Zr2PtGa2 (space group P4/mbm), (100) surface, 16.2 Å film; GGA-PBEsol; electron work function 3.73 eV